(2×1)-reconstructed diamond(100), dimer atoms each terminated by one H, etch step (*C)2(*CH)CH + CH3(g) → (*C)2(*CH)C• + CH4(g) (CH3• taking H), 1.01 nm² cell by r2SCAN+rVV10 -> C-H distance at the transition state (a bond that the reaction forms) 1.39 Å, scissile C–H bond length in the transition structure 1.32 angstrom, lower limit for the imaginary reaction-coordinate frequency of the activated complex 1502 cm-1